{"compound": "hexagonal GeSb2Te4", "system": "start: r²SCAN", "method": "GW (G0W0 from r²SCAN)", "calculated bandgap energy [eV]": 0.55}
{"compound": "zinc-blende BeO", "system": "temperature: 300, bands: hse06, carriers: holes, doping: 19", "method": "r²SCAN's bands fitted to HSE06's (with spin-orbit coupling)", "E_CBM − E_VBM of the bands used (HSE06+SOC) [eV]": 8.67}
{"compound": "rhombohedral RbScP2O7", "space_group": "R3m", "method": "r2SCAN", "V/N [Å³ per atom]": 15.1}
{"compound": "hexagonal NaCu3In5", "space_group": "P6/mmm", "system": "element: Na", "method": "a learned potential, harmonic, on a structure that the potential relaxed and DFT didn't", "lowest Γ-point optical phonon frequency from a machine-learned potential (negative if imaginary) [1/cm]": 41, "highest zone-centre mode wavenumber from an ML force field neglecting LO/TO splitting [1/cm]": 218, "minimum phonon frequency over cell-doubling q-points with a machine-learned interatomic potential (negative values denote imaginary frequencies) [1/cm]": 20, "most negative phonon frequency (MLIP, 0 if no imaginary modes) [1/cm]": 0, "highest phonon wavenumber calculated with a machine-learning force field [1/cm]": 218, "mean phonon frequency ⟨ω⟩ (MLIP) [1/cm]": 112}